Computed values

Calculations on BaIrSnGe [P4/nmm] with SOGGA yield a density of states N(E) averaged over approximately EF ± 0.4 eV of 0.435 states/eV per atom.

With LDA, we obtain for the V(Te)^× defect (site 1 of 2) in La8SnSb3Te4 [R-3m] (32-atom cell) a density of states N(E) averaged over approximately EF ± 0.4 eV of 0.471 states/eV per atom.